Simulation summary

(110)-oriented cubic ZrIrCoZn surface (space group F4̄3m), 4.3 Å thick layer | MS-PBEl (remark: doubtful: it includes the strain energy of another functional's geometry) | surface energy per unit area 1.9 J m⁻²